pristine Ru(0001), reaction [C6H6N]* + Ru(C6H6)(chd) → [C6H6N]Ru(C6H6)* + chd (Ru(C6H6)(chd) = (benzene)(1,3-cyclohexadiene)ruthenium) at a full inhibitor layer of aniline (bound by aniline → C6H6N* + ½ H2; 1.9 per nm²), supercell area 1.57 nm², p_gas = 10 Pa
functional: transition-state theory on r²SCAN+rVV10
remark: not checked against measurements; a spectator ligand has slipped on or left its metal; from a constrained structure, not a true saddle; the true top may be higher; with estimated vibrations
log10 of the net rate per site in s⁻¹ at 150 °C, ignoring competing reactions: -6.3
log10 of the net rate per site in s⁻¹ at 250 °C, ignoring competing reactions: -5.3
log10 of the net rate per site in s⁻¹ at 350 °C, ignoring competing reactions: -4.6

amorphous SiO2 with 4.1 OH per nm², reaction O-[C4H12NSi]* + WF6 → O-WF5* + [C4H12NSi]F at a full inhibitor layer of bis(dimethylamino)dimethylsilane (bound by SiMe2(NMe2)2 + H* → SiC4H12N* + C2H7N; 2.1 per nm²), less one molecule per cell,, 1.45 nm² cell, gas at 10 Pa
functional: transition-state theory on rev-vdW-DF2//r²SCAN+rVV10
remark: not checked against measurements; one patch of a glass that a learned potential made; the reference layer relaxed to a lower form; the slab has a lower form; with estimated vibrations
log10 of the net rate per site in s⁻¹ at 250 °C, ignoring competing reactions: -18.0
log10 of the net rate per site in s⁻¹ at 400 °C, ignoring competing reactions: -14.1
log10 of the net rate per site in s⁻¹ at 550 °C, ignoring competing reactions: -11.6

pristine Cu(111), reaction C4H9S* → C4H9* + S* at a full inhibitor layer of butanethiol (bound by BuSH → C4H9S* + ½ H2; 6.1 per nm²), 1.48 nm² of surface per supercell
functional: transition-state theory on optB88-vdW//r²SCAN+rVV10
remark: r2SCAN+rVV10 missed its lab check on layers' densities and losses; the product can fall back, so it assumes a further step that takes 1 s; the products may lie far above their lowest places
log10 of the net rate per site in s⁻¹ at 150 °C, ignoring competing reactions: -14.8
log10 of the net rate per site in s⁻¹ at 250 °C, ignoring competing reactions: -12.0
log10 of the net rate per site in s⁻¹ at 350 °C, ignoring competing reactions: -10.1
log10 of the net rate per site in s⁻¹ at 450 °C, ignoring competing reactions: -8.7

amorphous Si₃N₄ with F and NH surface densities of 4.3 and 4.3 nm⁻², respectively, reaction N-H* + RuO4 → N-RuO3(OH)*, supercell area 1.16 nm², p_gas = 10 Pa
functional: transition-state theory on optB88-vdW//r²SCAN+rVV10
remark: r2SCAN+rVV10 missed its lab check on sticking probabilities; a lower path may exist; a structure isn't fully relaxed; its edge-sharing tetrahedra may be unusually reactive; one patch of a glass that a learned potential made; the product can fall back, so it assumes a further step that takes 1 s; the slab has a lower form; with estimated vibrations
log10 of the net rate per site in s⁻¹ at 150 °C, ignoring competing reactions: -20.7
log10 of the net rate per site in s⁻¹ at 250 °C, ignoring competing reactions: -19.3
log10 of the net rate per site in s⁻¹ at 350 °C, ignoring competing reactions: -18.3
log10 of the net rate per site in s⁻¹ at 450 °C, ignoring competing reactions: -17.6

amorphous HfO₂ surface bearing 6.7 OH groups per nm², reaction [C2H5O]* + Hf(NMe2)4 → NMe2* + [C2H5O]Hf(NMe2)3 (Hf(NMe2)4 = tetrakis(dimethylamido)hafnium) at a full inhibitor layer of ethanol (bound by EtOH + OH* → C2H5O* + H2O; 5.9 per nm²), less one molecule per cell,, supercell area 1.19 nm², p_gas = 10 Pa
functional: transition-state theory on r²SCAN+rVV10
remark: not checked against measurements; a higher saddle may lie on the way; an unconfirmed saddle; one patch of a glass that a learned potential made; with estimated vibrations
log10 of the net rate per site in s⁻¹ at 150 °C, ignoring competing reactions: -23.7
log10 of the net rate per site in s⁻¹ at 250 °C, ignoring competing reactions: -20.6
log10 of the net rate per site in s⁻¹ at 350 °C, ignoring competing reactions: -18.6

pristine Co(0001), reaction Ru(EtCp)2 → C14H17Ru* + H* (by C-H scission; Ru(EtCp)2 = bis(ethylcyclopentadienyl)ruthenium) at a full inhibitor layer of butanethiol (bound by BuSH → C4H9S* + ½ H2; 6.1 per nm²), supercell area 1.47 nm², p_gas = 10 Pa
functional: transition-state theory on r²SCAN+rVV10
remark: not checked against measurements; a surface atom is drawn up, over an unknown barrier; from a constrained structure, not a true saddle; the final products' energy is unknown; with estimated vibrations
log10 of the net rate per site in s⁻¹ at 150 °C, ignoring competing reactions: -52.4
log10 of the net rate per site in s⁻¹ at 250 °C, ignoring competing reactions: -42.7
log10 of the net rate per site in s⁻¹ at 350 °C, ignoring competing reactions: -36.0

monoclinic ZrO₂(1̄11), hydroxylated (4.5 bridging OH per nm²), reaction O-H* + HfCl4 → O-HfCl3* + HCl at a full inhibitor layer of bis(dimethylamino)dimethylsilane (bound by SiMe2(NMe2)2 + H* → SiC4H12N* + C2H7N; 2.3 per nm²), less one molecule per cell,, supercell area 1.33 nm², p_gas = 10 Pa
functional: transition-state theory on ωB97M-V//r²SCAN+rVV10
remark: not checked against measurements; with estimated vibrations
log10 of the net rate per site in s⁻¹ at 150 °C, ignoring competing reactions: -2.2
log10 of the net rate per site in s⁻¹ at 250 °C, ignoring competing reactions: 0.7
log10 of the net rate per site in s⁻¹ at 350 °C, ignoring competing reactions: 2.7

bare W(110), reaction [C5H14NSi]* + HfCp2Cl2 → Cl* + [C5H14NSi]Hf(C5H5)2Cl* (HfCp2Cl2 = dichlorobis(cyclopentadienyl)hafnium) at a full inhibitor layer of (dimethylamino)trimethylsilane (bound by SiMe3(NMe2) → SiC5H14N* + ½ H2; 2.0 per nm²), 1.48 nm² cell, gas at 10 Pa
functional: transition-state theory on r²SCAN+rVV10
remark: not checked against measurements; the product can fall back, so it assumes a further step that takes 1 s; the top may be a constrained point on the way into the layer; with estimated vibrations
log10 of the net rate per site in s⁻¹ at 150 °C, ignoring competing reactions: -16.6
log10 of the net rate per site in s⁻¹ at 250 °C, ignoring competing reactions: -16.3
log10 of the net rate per site in s⁻¹ at 350 °C, ignoring competing reactions: -16.0

amorphous Al₂O₃ surface bearing 7.2 OH groups per nm², reaction O-[C4H12NSi]* + MoO2Cl2 → O-MoOCl2(O[C4H12NSi])* at a full inhibitor layer of bis(dimethylamino)dimethylsilane (bound by SiMe2(NMe2)2 + H* → SiC4H12N* + C2H7N; 1.8 per nm²), supercell area 1.11 nm², p_gas = 10 Pa
functional: transition-state theory on HSE06-D3(BJ)//r²SCAN+rVV10
remark: not checked against measurements; one patch of a glass that a learned potential made; the product can fall back, so it assumes a further step that takes 1 s; the slab has a lower form; with estimated vibrations
log10 of the net rate per site in s⁻¹ at 250 °C, ignoring competing reactions: -9.7
log10 of the net rate per site in s⁻¹ at 400 °C, ignoring competing reactions: -6.2
log10 of the net rate per site in s⁻¹ at 550 °C, ignoring competing reactions: -7.2

clean (100) surface of TiN, reaction Mo(PhEt)2 → Mo(PhEt)* + PhEt* (Mo(PhEt)2 = bis(ethylbenzene)molybdenum) at a full inhibitor layer of acetic acid (bound by AcOH → C2H3O2* + ½ H2; 5.6 per nm²), less one molecule per cell,, supercell area 1.78 nm², p_gas = 10 Pa
functional: transition-state theory on r²SCAN+rVV10
remark: not checked against measurements; a by-product's leaving isn't counted; a spectator ligand has slipped on or left its metal; from a constrained structure, not a true saddle; with estimated vibrations
log10 of the net rate per site in s⁻¹ at 150 °C, ignoring competing reactions: -22.6
log10 of the net rate per site in s⁻¹ at 250 °C, ignoring competing reactions: -18.6
log10 of the net rate per site in s⁻¹ at 350 °C, ignoring competing reactions: -15.9

pristine Mo(110), reaction AlEt3 → C6H14Al* + H* (by C-H scission; AlEt3 = triethylaluminium) at a full inhibitor layer of aniline (bound by aniline → C6H6N* + ½ H2; 2.6 per nm²), supercell area 1.54 nm², p_gas = 10 Pa
functional: transition-state theory on rev-vdW-DF2//r²SCAN+rVV10
remark: not checked against measurements; assumes that the H is carried off; other bonds change too; with estimated vibrations
log10 of the net rate per site in s⁻¹ at 150 °C, ignoring competing reactions: -15.1
log10 of the net rate per site in s⁻¹ at 250 °C, ignoring competing reactions: -12.8
log10 of the net rate per site in s⁻¹ at 350 °C, ignoring competing reactions: -11.1